Task: estimate the LC-ωPBE-D3(BJ)/SMD//B3LYP-D4 result for H3PO4/H3O⁺ etching of the Si–O bond of Si(OH)2–O in the cyclic cluster Si(OH)2O(SiH2O) modelling strained SiO2, in aqueous solution (associative route in 1 M pre-associated etchant with 3 extra explicit solvent waters) (remark: this method missed its lab check).
Answer: activation free energy at 25 °C (largest rise from the reactants or any earlier minimum) 34.3 kJ mol⁻¹ and log10 of the Eyring rate constant per bond (s⁻¹) at 25 °C and 1 M preassociated etchant 6.8

Task: estimate the ωB97M-V/C-PCM//B3LYP-D4 result for the aqueous cleavage of the Si-Si bond of SiF3-SiH2PH2 (a cluster model of phosphorus-doped silicon) by water (associative reaction in pure water with 3 more waters included explicitly) (remark: this method missed its lab check).
Answer: activation free energy at 25 °C (largest rise from the reactants or any earlier minimum) 101.6 kJ mol⁻¹ and per-bond log10 TST rate (rate in s⁻¹) in water alone at T = 25 °C -5.0

Q: What does ωB97M-V/C-PCM//B3LYP-D4 give for the aqueous Ge(SiH3)3-OH + HF2⁻ reaction (Ge–O cleavage, SiGe cluster model) (microsolvated by 3 extra waters, 1 mol/L etchant, associative route) (remark: this method missed its lab check)?
A: The activation free energy at 25 °C (largest rise from the reactants or any earlier minimum) is 52.9 kJ mol⁻¹ and the decadic logarithm of the Eyring–Polanyi rate per bond in s⁻¹ at 25 °C with etchant at 1 mol dm⁻³ is 3.5.

Q: What does ωB97M-V/SMD//B3LYP-D4 give for the aqueous cleavage of the Si-N bond of Si(NH2)(OH)2-N(SiH3)2 (a cluster model of silicon nitride) by H2PO4⁻ (3 further explicit waters, etchant at 1 mol/L, associative path) (remark: this method missed its lab check; probably overstates the barrier, as another protonated group would leave first; ωB97M-V's Si-N barriers are far below those from measured etch rates)?
A: The activation free energy at 25 °C (largest rise from the reactants or any earlier minimum) is 39.7 kJ mol⁻¹ and the decadic logarithm of the Eyring–Polanyi rate per bond in s⁻¹ at 25 °C with etchant at 1 mol dm⁻³ is 5.8.

Task: estimate the r²SCAN-D4/SMD//B3LYP-D4 result for the hydrolytic cleavage of the Si-O bond in aqueous Si(CH3)(OH)2-OSiH3 (a cluster representing a low-k OSG dielectric) (associative reaction in pure water with 2 more waters included explicitly) (remark: this method missed its lab check).
Answer: activation free energy at 25 °C (largest rise from the reactants or any earlier minimum) 99.4 kJ mol⁻¹ and per-bond log10 TST rate (rate in s⁻¹) in water alone at T = 25 °C -4.6

Task: estimate the DLPNO-CCSD(T)/CBS//B3LYP-D4 plus ωB97M-V/SMD solvation result for the reaction of SiH(OH)2-NHSiH3 (Si3N4 cluster model) with two HF in water to break the Si–N bond (associative route in 1 M pre-associated etchant with 3 extra explicit solvent waters) (remark: this method missed its lab check; ωB97M-V's Si-N barriers are far below those from measured etch rates).
Answer: activation free energy at 25 °C (largest rise from the reactants or any earlier minimum) 53.5 kJ mol⁻¹ and log10 of the Eyring rate constant per bond (s⁻¹) at 25 °C and 1 M preassociated etchant 3.4

Q: What does r²SCAN-D4/SMD//B3LYP-D4 give for the aqueous cleavage of the Si-O bond of SiF-O at a corner of the prism Si6O9, on the edge between its two triangles, whose other corners bear H (a cluster model of SiO2) by OH⁻ (microsolvated by 3 extra waters, 1 mol/L etchant, associative route) (remark: this method missed its lab check)?
A: The activation free energy at 25 °C (largest rise from the reactants or any earlier minimum) is 44.1 kJ mol⁻¹ and the decadic logarithm of the Eyring–Polanyi rate per bond in s⁻¹ at 25 °C with etchant at 1 mol dm⁻³ is 5.1.

Task: estimate the LC-ωPBE-D3(BJ)/SMD//B3LYP-D4 result for the aqueous oxidation of the Ga-As bond of Ga(OH)2(H2O)-AsH2 (a cluster model of GaAs) by HO2⁻ (3 further explicit waters, etchant at 1 mol/L, multistep oxidation) (remark: this method missed its lab check; the metal has fewer neighbors than in many solids, so may react far more easily than its film; the metal may hold too few waters; ωB97M-V's barriers on metals are below measured ones).
Answer: Gibbs energy of activation at 25 °C taken as the largest increase from the reactants or any preceding minimum on or off the reaction path 120.7 kJ mol⁻¹ and decadic logarithm of the Eyring–Polanyi rate per bond in s⁻¹ at 25 °C with etchant at 1 mol dm⁻³ -8.4

Q: What does PBE0-D3(BJ)/SMD//B3LYP-D4 give for Si–N bond cleavage by aqueous H2F3⁻ in the silicon nitride cluster model Si(NH2)(OH)2-N(SiH3)2 (microsolvated by 3 extra waters, 1 mol/L etchant, associative route) (remark: this method missed its lab check; probably overstates the barrier, as another protonated group would leave first; ωB97M-V's Si-N barriers are far below those from measured etch rates)?
A: The Gibbs energy of activation at 25 °C taken as the largest increase from the reactants or any preceding minimum on or off the reaction path is 38.0 kJ mol⁻¹ and the decadic logarithm of the Eyring–Polanyi rate per bond in s⁻¹ at 25 °C with etchant at 1 mol dm⁻³ is 6.1.

Q: What does LC-ωPBE-D3(BJ)/SMD//B3LYP-D4 give for the aqueous cleavage of the Ge-Si bond of Ge(OH)-Si at a corner of a ten-atom cage cut from silicon and capped with H, as on a (111) face, with Si elsewhere (a cluster model of SiGe) by F⁻ (with 3 extra water molecules treated explicitly, 1 mol L⁻¹ etchant, direct pathway involving no adduct) (remark: this method missed its lab check; ωB97M-V's barriers for Ge and SiGe are far above those from measured etch rates)?
A: The activation free energy at 25 °C (largest rise from the reactants or any earlier minimum) is 167.5 kJ mol⁻¹ and the decadic logarithm of the Eyring–Polanyi rate per bond in s⁻¹ at 25 °C with etchant at 1 mol dm⁻³ is -16.5.

Task: estimate the ωB97M-V/C-PCM//B3LYP-D4 result for the aqueous cleavage of the Si-N bond of Si(OSi(OH)3)(OH)2-NHSiH3 (a cluster model of nitride with silica on it) by HO2⁻ (keeping its O-O bond) (microsolvated by 3 extra waters, 1 mol/L etchant, associative route) (remark: this method missed its lab check; ωB97M-V's Si-N barriers are far below those from measured etch rates).
Answer: activation free energy at 25 °C (largest rise from the reactants or any earlier minimum) 42.6 kJ mol⁻¹ and decadic logarithm of the Eyring–Polanyi rate per bond in s⁻¹ at 25 °C with etchant at 1 mol dm⁻³ 5.3

Q: What does LC-ωPBE-D3(BJ)/SMD//B3LYP-D4 give for hydrolysis of the Si–N bond in the silicon nitride cluster model Si(NH2)2(OH)-NH2 by water in aqueous solution (3 further explicit waters, in pure water, a second alternative to the lowest path found, associative path) (remark: this method missed its lab check; ωB97M-V's Si-N barriers are far below those from measured etch rates)?
A: The activation free energy at 25 °C (largest rise from the reactants or any earlier minimum) is 56.8 kJ mol⁻¹.